Calculated properties

non-crystalline SiO$_2$ with 4.1 surface OH groups per square nanometer, reaction O-H* + Ru(EtCp)2 → O-Ru(EtCp)* + EtCpH (Ru(EtCp)2 = bis(ethylcyclopentadienyl)ruthenium) at a full inhibitor layer of benzotriazole (bound by benzotriazole + OH* → C6H4N3* + H2O; 2.1 per nm²), supercell area 1.45 nm², p$_{gas}$ = 10 Pa by transition-state theory on optB88-vdW//r²SCAN+rVV10 (remark: not checked against measurements; an unconfirmed saddle; one patch of a glass that a learned potential made; the slab has a lower form; with estimated vibrations) => Arrhenius activation energy for reaction from the adsorbed state (250 °C) 2.31 eV, log10 of the rate constant from the adsorbed state in s⁻¹ at 250 °C -11.2, log10 of the reverse rate constant in s⁻¹ at 250 °C 5.0, log10 γ (γ = reaction probability per collision) at 250 °C -17.6